First-principles data

HgCdSTe (P3m1), ε_[112̄0] = +1.5%, uniaxial
functional: PET-OMAD-S (machine-learned potential)
volume: 29.6 Å³ per atom

ordered Ta₀.₅Nb₀.₅N (Ama2)
functional: DFT-PBE
volume: 10.9 Å³ per atom